Simulation summary

HSE06 ΔSCF on r²SCAN+rVV10 geometries run on pristine p(2×2)-reconstructed Ge(100) with buckled dimers, surface Ge atom (bonded to 3 Ge, and to O of the adsorbate; 0.7 Å below the adsorbate-free surface's top heavy atom) beside intact adsorbed CF3COOH, coverage 0.78 per nm² (remark: a 3p hole stands in for the 3d one) finished: core-level Ge 3d5/2 binding energy (from the vacuum level of the adsorbate-free surface, calibrated to one measured line) = 34.07 eV, core-level Ge 3d5/2 binding-energy shift (relative to the substrate's own line) = 0.25 eV